At the the study of a defect (r2SCAN+rVV10, against HSE06's band edges, with one trapped carrier's self-interaction removed) level, zinc replacing indium (ZnIn) in InOCl in Pmmn shows a dopant formation energy ΔEf at EF = E_VBM + Eg/2 of 1.51 eV.
At the the study of a defect (r2SCAN, against HSE06's band edges, with one trapped carrier's self-interaction removed) level, lithium replacing magnesium (LiMg) in Mg3B2N4 in Ccce shows a dopant formation energy ΔEf at EF = E_VBM + Eg/2 of 1.62 eV.
According to the study of a defect (r2SCAN+rVV10, against HSE06's band edges), lithium replacing magnesium (LiMg) in Mg2HgTe3 in Pnnm has a dopant formation energy ΔEf at EF = E_VBM + Eg/2 of 0.26 eV.
According to the study of a defect (r2SCAN, against HSE06's band edges), sodium replacing magnesium (NaMg) in LiMg15Al2Te18 in P-1 has a dopant formation energy ΔEf at EF = E_VBM + Eg/2 of 0.57 eV.
According to the study of a defect (r2SCAN+rVV10, against HSE06's band edges, with one trapped carrier's self-interaction removed), beryllium replacing boron (BeB) in B5O6Cl3 in R-3c has a dopant formation energy ΔEf at EF = E_VBM + Eg/2 of 2.21 eV.
At the the study of a defect (r2SCAN, against HSE06's band edges, with one trapped carrier's self-interaction removed) level, tin replacing antimony (SnSb) in CsSbSe2 in C2/c shows a dopant formation energy ΔEf at EF = E_VBM + Eg/2 of 0.54 eV.
According to the study of a defect (r2SCAN+rVV10, against HSE06's band edges), lithium replacing zinc (LiZn) in Zn4Te3Se in P-43m has a dopant formation energy ΔEf at EF = E_VBM + Eg/2 of 0.01 eV.
According to the study of a defect (r2SCAN+rVV10, against HSE06's band edges, with one trapped carrier's self-interaction removed), tin replacing antimony (SnSb) in paraelectric SbSI has a dopant formation energy ΔEf at EF = E_VBM + Eg/2 of 0.33 eV.
At the the study of a defect (r2SCAN+rVV10, against HSE06's band edges, with one trapped carrier's self-interaction removed) level, beryllium replacing aluminum (BeAl) in AlIrI2Br4 in P-1 shows a dopant formation energy ΔEf at EF = E_VBM + Eg/2 of 0.63 eV.
At the the study of a defect (r2SCAN, against HSE06's band edges, with one trapped carrier's self-interaction removed) level, magnesium replacing scandium (MgSc) in ScRhO3 in Ibca shows a dopant formation energy ΔEf at EF = E_VBM + Eg/2 of -0.08 eV.
At the the study of a defect (r2SCAN+rVV10, against HSE06's band edges, with one trapped carrier's self-interaction removed) level, tin replacing antimony (SnSb) in Cs4Sb4TeSe4S3 in P-1 shows a dopant formation energy ΔEf at EF = E_VBM + Eg/2 of 0.45 eV.
According to the study of a defect (r2SCAN+rVV10, against HSE06's band edges, with one trapped carrier's self-interaction removed), lithium replacing zinc (LiZn) in Cs2CdZn5O7 in Pmn21 has a dopant formation energy ΔEf at EF = E_VBM + Eg/2 of 0.04 eV.